DFT results

Within HSE06 on r2SCAN geometries, an O atom (bonded to 3 Ga; 3.17 Å from the defect) at an O vacancy (charge 0; the missing O was bonded to 2 Ga; nearest metals Ga at 1.4 Å, Ga at 1.6 Å, Ga at 2.7 Å, Ga at 3.6 Å and Ga at 3.6 Å) in Ga2O3 (amorphous) (remark: such values missed their lab check; a learned potential made the glass) is found to have a NQCC C_Q for ¹⁷O of 4.83 MHz.